[ωB97M-V/C-PCM//B3LYP-D4] the aqueous reaction H2O + SiF2(OH)(GeH3) → SiF2(OH)2 + GeH4, undissociated molecules at 1 mol/L in pure water, no explicit solvent (remark: checked against only a few measurements): Gibbs free energy of reaction at 25 °C = -114.9 kJ/mol
[DFT (r2SCAN)] amorphous In-Ga-Zn oxide (In:Ga:Zn = 2:1:3), In atom (bonded to 5 O; to 6 O without the defect; 2.58 Å from the defect) at an O vacancy (charge 0; the missing O was bonded to 3 In and 1 Zn; nearest metals In at 1.7 Å, Zn at 1.9 Å, In at 2.5 Å, In at 2.6 Å and In at 3.2 Å) (remark: not checked against measurements; a learned potential made the glass; includes a lasting rearrangement of the glass; with the core hole its sign may differ): initial-state chemical shift of the In 1s binding energy from its mean in the defect-free film = -0.14 eV, initial-state In 1s core-level binding energy shift relative to the same atom in the defect-free structure = 0.00 eV
[harmonic transition-state theory on r2SCAN+rVV10//rev-vdW-DF2] the reaction ScBr* + H* → Sc* + HBr* on Sc/Si-terminated ScSi(010) (axes c < a < b) (remark: the same calculation in rev-vdW-DF2 missed its lab check on barriers; the path's real top is probably higher; only an estimate, as no saddle converged): base-10 logarithm of the per-site reverse rate constant in s⁻¹ at 300 °C and unit coverages = 13.1
[TASK on r2SCAN+rVV10 geometries] shorted metal/Al0.67Sc0.33N/metal structure ((0001)-oriented wurtzite film, Ru(0001) electrodes), 8 cation planes thick, ordered alloy with zigzag chains of the rarer cation, hcp Ru strained to fit the film, abrupt single-domain model, with 1/3 N added for each outermost cation at its top interface, polarized toward the top interface (remark: the same calculation in HSE06 missed its lab check): n-type Schottky barrier with polarisation pointing away from the interface = 1.80 eV, conduction-band offset from the electrode Fermi level (P toward the interface) = 2.31 eV, hole barrier Φh at the interface with negative bound polarization charge = 2.17 eV, p-type SBH (polarization into the interface) = 1.66 eV
[ωB97M-V/SMD//B3LYP-D4] Si–Br bond rupture by F⁻(aq) in the post-halogen-etch silicon model cluster Si(SiH3)3–Br, associative attack at 1 molar etchant, with 3 more water molecules included explicitly (remark: this method missed its lab check; no saddle was found, so a constrained structure stands in for it): second-step (Si–Br bond scission) transition-state electronic energy relative to the reactants at infinite separation = -111.9 kJ/mol
[hybrid DFT (HSE06)] aluminum antimonide in F-43m, #216, Cd_Al (remark: spin-orbit coupling matters here, and is left out; may be too deep; not converged with the cell's size; not checked against measurements): acceptor ionization energy (-/0) = 0.27 eV, (-/0) CTL below the CBM = 1.48 eV
[hybrid DFT (HSE06)] wurtzite GaN in P63mc, As on N's site next to Mg on Ga's site, in its lowest form at each charge (remark: the pair may not be bound; not checked against measurements): acceptor ionization energy (-/0) = 1.32 eV, pressure coefficient of the (0/-1) transition level relative to the valence band maximum = 4 meV/GPa, pressure coefficient of the energy separation from the (0/-1) level up to the CBM = 34 meV/GPa
[r2SCAN+rVV10//rev-vdW-DF2] reaction Ir(MeCp)(cod)* + O* → Ir(cyclo[CCH2CH2CHCHCH2CH2CH])(MeCp)* + OH* on Ir(111) precovered with 7.4 O per nm², 1.61 nm² cell, cod: 1,5-cyclooctadiene (remark: the same calculation in rev-vdW-DF2 missed its lab check on clean surfaces' barriers; it binds differently on the clean surface; the clean surface's cell may differ in width): ETS(covered) − ETS(clean), both relative to the gas phase = 1.06 eV
[r2SCAN ΔSCF] amorphous In-Ga-Zn-O (In:Ga:Zn = 5:1:6), In atom (with a share of the trapped electrons; neighbours O at 2.25, 2.26, 2.34, 2.34 and 2.43 Å; nearest metal Zn at 2.97 Å; 2.41 Å from the defect) at interstitial H (charge -1; as a hydroxyl; nearest metals Zn at 2.4 Å, In at 2.4 Å, Zn at 2.4 Å, In at 2.5 Å and Zn at 2.9 Å) (remark: not checked against measurements; a learned potential made the glass; the structure isn't a minimum in HSE06; it may ionize in a larger cell; metals trap two of the electrons, and in HSE06 such forms are almost never as stable as charge +1; without the cell's charged background, about 0.2 eV higher per unit of positive charge): In 3d binding energy relative to the average for indium in the defect-free film = -0.73 eV
[r2SCAN+rVV10] vitreous La2Hf2O7, reaction La-O + NH3 → La-NH2 + H-O of one molecule with one La-O bond, for one 2.43 Å bond chosen for a low-energy transition state, attacked La bonded to 5 O, leaving O bonded to 1 Hf and 2 La at 118° and 129° to that bond (remark: not checked against measurements; a learned potential made the glass; other bonds change too; the search is unsure in glasses with a metal): energy of the unreacted molecule adjacent to the bond vs. the isolated molecule and guest-free glass = -0.10 eV
[ωB97M-V//r2SCAN+rVV10] fluorinated monoclinic ZrO2(-111) surface at a F coverage of 18.0 nm⁻², reaction Zr(hfac)3* + F* → Zr vacancy + ZrF(hfac)3(g) at a top Zr atom (originally bonded to 6 F; already out on the surface, 6.4 Å from its lattice site), with surface reconstruction, 1.33 nm² surface cell (remark: not checked against measurements; crowded by its periodic images; the surface has many rebuilt forms, and lower ones may exist; the surface is metastable, as it has a lower form): desorption energy of the volatile etch product = 3.34 eV
[r2SCAN-D4/SMD//B3LYP-D4] Si(CH3)(OH)2-OH + H2O reaction (aqueous, H3PO4-assisted, Si-O cleavage, low-k OSG cluster model), associative attack at 1 molar etchant, with 3 more water molecules included explicitly (remark: this method missed its lab check; the change with temperature is unreliable): log10(k_Eyring/s⁻¹) per bond at 80 °C with 1 mol/L etchant = 0.3, log10(k_Eyring/s⁻¹) per bond at 160 °C with 1 mol/L etchant = 0.8
[r2SCAN+rVV10] diamond(111), with one H on each top C atom, band of the antisymmetric C-H stretch of CH3 bonded to N (the higher in wavenumber of 2 such; 3 modes per cell) at the reacting site after the step C-H* + Hf(NMe2)4 → C-Hf(NMe2)3* + HNMe2, 0.9 nm² cell (remark: not checked against measurements; the product may have lower forms): integrated IR absorption intensity per cell, polarised along the surface normal = 10 km/mol
[r2SCAN ΔSCF on r2SCAN+rVV10 geometries] OSiMe3- and OH-terminated amorphous SiO2 (2.1 and 2.1 per nm², respectively), surface O atom (bonded to Si; accepting an H bond from O; 3.5 Å below the adsorbate-free surface's top heavy atom) beside reacted 1,3-dimethylimidazol-2-ylidene (turned into C5H9N2 (with H from the slab, with no bond to the surface)), θ = 0.69 nm⁻² (remark: its lab check passed, but had no case like this; one small patch, and a learned potential made the glass; the surface is metastable, as it has a lower form; other products may be lower): O 1s BE (vs. E_vac of the adsorbate-free surface, one-point calibration to experiment) = 534.73 eV, oxygen 1s core-electron binding energy shift (ΔCEBE) from the same level in the substrate = -2.85 eV, initial-state contribution to the O 1s core-level shift relative to the substrate peak = -2.45 eV, O 1s XPS shift due to final-state effects, measured from the substrate's own peak = -0.40 eV
[G0W0@ωB97X-D3(BJ)//ωB97X-D3(BJ)] gaseous RhCp(PF3), name: (cyclopentadienyl)(trifluorophosphine)rhodium (remark: not checked against measurements; a ground state's spin is unsure): ionization energy of occupied level 1, counted from the highest, degenerate levels grouped = 7.0 eV, ionization energy of occupied level 2, counted from the highest, degenerate levels grouped = 8.0 eV, ionization energy of occupied level 3, counted from the highest, degenerate levels grouped = 8.7 eV, ionization energy of occupied level 4, counted from the highest, degenerate levels grouped = 9.5 eV, ionization energy of occupied level 5, counted from the highest, degenerate levels grouped = 10.2 eV, ionization energy of occupied level 6, counted from the highest, degenerate levels grouped = 10.3 eV
[r2SCAN with half a core hole] amorphous In-Zn oxide (In:Zn = 1:5), O atom (neighbours Zn at 1.92 Å (which has 4 O), Zn at 2.01 Å (4 O), Zn at 2.07 Å (4 O), Zn at 2.12 Å (5 O)), defect-free, quenched sample 6, 1 eV broadening, energy scale calibrated to ZnO's measured peak (remark: not checked against measurements; a learned potential made the glass): O K-edge XANES peak height (absolute cross section, peak 1 of 4) = 1.31 Mb, σ_abs at O K-edge peak 2 of 4 = 0.82 Mb, σ_peak (O K-edge XAS, peak 3 of 4) = 0.52 Mb, σ_abs at the 4th of 4 O K-edge maxima = 0.55 Mb
[LAK on r2SCAN geometries] Ga-Zn-O in the amorphous phase (Ga:Zn at. ratio 1:2), O atom (bonded to 4 Zn; 3.38 Å from the defect) at an O vacancy (charge +2; the missing O was bonded to 4 Zn; nearest metals Zn at 2.4 Å, Zn at 2.5 Å, Zn at 2.7 Å, Zn at 2.8 Å and Zn at 3.2 Å) (remark: such values missed their lab check; a learned potential made the glass): ¹⁷O quadrupolar coupling constant C_Q = -2.43 MHz
[r2SCAN+rVV10] vitreous InGaZnO4, reaction In-O + HCl → In-Cl + H-O of one molecule with one In-O bond, at one typical 2.2 Å bond of the attacked InO5 unit, leaving-group O attached to 2 Zn and 2 In, its other bonds at 103°, 104° and 105° to this one (remark: a learned potential made the glass; the molecule falls apart with no barrier): calculated HOMO–LUMO gap of the product cell at Γ = 1.33 eV
[DFT (r2SCAN)] near-interfacial nitrogen vacancy in the Al2O3/Al0.25Ga0.75N(0001) system, at a depth of 1.5 Å in Al0.25Ga0.75N, measured from interface 1 between its Ga face (0001) and Al2O3 (remark: one site in one model; the defect moves or rebonds away from this site; includes a wider rearrangement of the stack; a lower state of another sort isn't counted; an unsure charge correction; the same calculation in HSE06 missed its lab check): (+3/+1) charge transition level above the VBM of Al0.25Ga0.75N = 1.36 eV
[harmonic transition-state theory on rev-vdW-DF2] loss of one H atom from adsorbed Pt(CH2CHCH2)2 to the Pt(111) surface, leaving Pt(CH2CHCH2)(CH2CCH2)* and H* (remark: this method missed its lab check on barriers): log10 of the forward rate constant in s⁻¹ at 200 °C = 7.2, log10 of the forward rate constant in s⁻¹ at 300 °C = 8.3, log10 of the forward rate constant in s⁻¹ at 400 °C = 9.1, base-10 logarithm of the per-site reverse rate constant in s⁻¹ at 300 °C and unit coverages = 6.7, base-10 logarithm of the reactive sticking coefficient at 300 °C = 0.0
[DD-PBE0 on HSE06 geometries] sinoite (disilicon dinitride oxide), Mn_Si, charge -1, spin 2, about C1 symmetry, nucleus: Si with 1 O at 1.64 Å and 3 N at 1.67 to 1.74 Å, 3.13 Å from the atom with the most spin (remark: the isotropic part lacks core polarization): isotropic ²⁹Si hyperfine parameter A_iso = -4.47 MHz, anisotropic ²⁹Si hyperfine constant b (A∥ = a + 2b) = -0.53 MHz
[r2SCAN+rVV10 with HSE06 band edges] zinc-blende cadmium telluride, Zr_Cd (remark: spin-orbit coupling matters here, and is left out; less sure for a partly filled d or f shell): (+/2+) CTL above the VBM = 0.89 eV, (+/2+) CTL below the CBM = 0.68 eV, (0/+) CTL above the VBM = 1.46 eV, donor ionization energy (0/+) = 0.11 eV
[RPBE-D3//r2SCAN+rVV10] SiHCl3 adsorbed on fluorinated bixbyite In2O3(111), with 3.4 bridging F per nm², coverage 0.56 per nm², intact (remark: not checked against measurements; at best metastable, as a reacted form is lower in r2SCAN+rVV10): E_ads (negative for stable adsorption) = -0.34 eV
[PBEsol on HSE06 geometries] HfSiO4 in I41/amd, Al on Si's site next to Ti on Hf's site, charge 0, spin 1/2, about Cs symmetry, nucleus: Si with 4 O at 1.61 to 1.64 Å, 3.88 Å from the atom with the most spin (remark: the isotropic part lacks core polarization): isotropic ²⁹Si hyperfine parameter A_iso = 0.73 MHz, anisotropic ²⁹Si hyperfine constant b (A∥ = a + 2b) = -0.14 MHz
[hybrid DFT (HSE06)] Si(001)/SiO2/HfO2 stack, O atom (bonded to 3 Hf at 2.02 to 2.35 Å; 1.8 Å from the defect's centre; 4.9 Å into the amorphous HfO2 from the SiO2/HfO2 interface nearest the channel's lower face) at an O vacancy (charge +2; 4.5 Å into the amorphous HfO2 from the SiO2/HfO2 interface nearest the channel's upper face) in a stack (remark: one small model of the interface; includes a wider rearrangement of the stack): oxygen partial atomic charge (IAO scheme, ground state) = -0.78 e
[r2SCAN+rVV10] layered hexagonal AlN co-doped with 8.33 cat% Mg and 8.33 cat% Hf, held flat, on a wurtzite-phase (0001) template at -1% epitaxial strain, single quasirandom Al40Mg4Hf4N48 supercell: effective CN of N = 3.4, average first-shell bond length of N = 1.832 Å
[ωB97M-V/SMD//B3LYP-D4] 2nd TS of Si-Ge scission in SiGe wet etching (etchant HF, water solvent, cluster model Si(GeH3)(OH)2-GeH3), 1 further explicit water, etchant at 1 mol/L, associative path; at this point: Si-Ge breaks and H transfer: Wiberg bond order between the central Si and the leaving Ge = 0.18, intrinsic atomic orbital partial charge on the central silicon atom = 1.56 e, IAO charge on the leaving Ge = -0.38 e
[r2SCAN with HSE06 band edges] zinc orthostannate in P4122, #91, Ir_Zn, Wyckoff 4a site, 6-fold coordinated by O, mean neighbour distance 2.13 Å (remark: such peaks were too low in GaN): peak photon energy emitted if electron capture by the +2 charge state is radiative = 1.11 eV
[DFT (PBEsol)] zinc-blende indium(III) phosphide, lanthanum diffusing interstitially, path: the lowest for long-range travel, charge +3 (remark: a rival form or path lies close; the same calculation in r2SCAN missed its lab check): ΔP_min, lowest principal value of the transition-state elastic dipole tensor less the orientational average of the ground-state one (P > 0 for expansion) = -5.3 eV, second-largest eigenvalue of the migration dipole tensor P_sad − ⟨Pgs⟩, ground state averaged over its orientations, positive sign for dilation = -2.4 eV, ΔP_max, largest principal elastic dipole of the transition state after subtracting the orientation-averaged ground-state dipole (positive for dilatation of the crystal) = -1.2 eV
[hybrid DFT (HSE06)] ferroelectric LiNbO3 in R3c, Ni on Nb's site (remark: less sure for a partly filled d or f shell; a charge may not be stable; the host's gap is unsure; this method missed its lab check): (+/2+) CTL above the VBM = 1.39 eV, (+/2+) CTL below the CBM = 3.74 eV, (3-/+) CTL above the VBM = 1.78 eV, (3-/+) CTL below the CBM = 3.35 eV
[r2SCAN+rVV10] F-covered Cu(100) at a coverage of 7.9 F atoms/nm², starting from the clean surface, reaction F(g) → F(surface), 1.01 nm² surface cell (remark: this method missed its lab check): ΔEr averaged over coverage from 0 to this value = -4.12 eV
[DFT (PBEsol)] diffusion of the pair of substitutional B and a vacancy on Si sites along the (211) twin boundary in C11b MoSi2 (remark: not checked against measurements; may depend on the cell's width): migration energy along [1-20] = 1.74 eV, migration energy along [21-5] = 1.74 eV, excess migration barrier over bulk for the easiest direction = 1.12 eV